Ta₂WTi₃ (Amm2, no. 38) was studied in DFT (r2SCAN), where its density of states within about 0.2 eV of the Fermi level equals 1.263 states/eV per atom, its Drude plasma energy (mean over directions) equals 4.642 eV and its resistivity times mean free path, ρλ (mean over directions) equals 8.534 10⁻¹⁶ Ω m².

Ca2Co3Au (R-3m) (+2% biaxial strain in the (10-10) plane) was studied in DFT (PBEsol), where its density of states within about 0.2 eV of the Fermi level equals 0.813 states/eV per atom, its spin polarisation near the Fermi level equals -57.48 %, its largest spin moment on one atom equals 1.463 μB, its energy relative to the unstrained cell equals 6.422 meV/atom and its mean in-plane stress, positive in tension equals 3.118 GPa.

Within vdW-DF3-opt2, In₂AlP₃ (P3̄m1, no. 164) (-1% isotropic strain within the (0001) plane) is found to have a density of states within about 0.2 eV of the Fermi level of 0.501 states/eV per atom, an energy relative to the unstrained cell of 1.590 meV/atom and a mean in-plane stress, positive in tension of -1.335 GPa.

PtGeSi (Imm2) was studied in hybrid DFT (HSE06), where its density of states within about 0.2 eV of the Fermi level equals 0.340 states/eV per atom and its mean Fermi velocity equals 9.767 10⁵ m/s.

Within DFT (PBEsol), Zn₂CuAs (Fm3̄m, no. 225) is found to have a density of states within about 0.2 eV of the Fermi level of 0.222 states/eV per atom, a mean Fermi velocity of 8.207 10⁵ m/s, a Drude plasma energy (mean over directions) of 5.805 eV and a resistivity times mean free path, ρλ (mean over directions) of 14.84 10⁻¹⁶ Ω m².

Ti₂Se (P6₃/mmc, no. 194) (-1.2% isotropic strain within the (0001) plane) was studied in WC, where its density of states within about 0.2 eV of the Fermi level equals 0.614 states/eV per atom.

Pt3Se4Te2 (P3m1) (+1.6% uniaxial strain along [11-20]) was studied in HSE06+D3(BJ), where its density of states within about 0.2 eV of the Fermi level equals 0.241 states/eV per atom, its energy relative to the unstrained cell equals 2.447 meV/atom and its uniaxial stress, positive in tension equals 2.427 GPa.

Within BLYP, HfMoSn (I4/mmm, no. 139) is found to have a density of states within about 0.2 eV of the Fermi level of 0.806 states/eV per atom.

Ag₂LaPtGa (I4mm, no. 107) was studied in AM05, where its density of states within about 0.2 eV of the Fermi level equals 0.362 states/eV per atom.

Within AM05, TaIrAuNi (I-4m2) is found to have a density of states within about 0.2 eV of the Fermi level of 0.446 states/eV per atom and a mean Fermi velocity of 4.508 10⁵ m/s.

NiIn₄ (Pm3̄m, no. 221) was studied in r2SCAN-L, where its density of states within about 0.2 eV of the Fermi level equals 0.567 states/eV per atom.

Within WC, TiTa₂N (P4/nmm, no. 129) (keeping the TiV₂N lattice) is found to have a density of states within about 0.2 eV of the Fermi level of 0.497 states/eV per atom.

Mo₃Cu (Immm, no. 71) was studied in r2SCAN+SOC, where its density of states within about 0.2 eV of the Fermi level equals 0.742 states/eV per atom and its mean Fermi velocity equals 4.166 10⁵ m/s.

Within BLYP, Au₂AgAl (R3̄m, no. 166) is found to have a density of states within about 0.2 eV of the Fermi level of 0.224 states/eV per atom, a mean Fermi velocity of 9.308 10⁵ m/s, a Drude plasma energy (mean over directions) of 6.426 eV, a Drude plasma energy (in the basal plane) of 6.347 eV, a Drude plasma energy (along c) of 6.582 eV and a resistivity times mean free path, ρλ (mean over directions) of 13.35 10⁻¹⁶ Ω m².

Within revTPSS, divanadium nitride (Pnnm, no. 58) is found to have a density of states within about 0.2 eV of the Fermi level of 0.611 states/eV per atom.

Within DFT (LDA), V₂Ag (Fmmm, no. 69) is found to have a density of states within about 0.2 eV of the Fermi level of 0.905 states/eV per atom and a mean Fermi velocity of 2.838 10⁵ m/s.